La3CuSnS7 (space group P63) | DFT-r2SCAN | E_hull 0.0 meV/atom | cohesive energy (E_coh) 5.09 eV per atom | volumetric mass density 4.82 g/cc | ΔE_f with SOC -1.791 eV per atom; vs experiment: density 4.922 g/cm³ (hexagonal, calculated from X-ray cell)
AgAsTeO6 (space group P-31c) | DFT-r2SCAN | heat of formation -0.99 eV per atom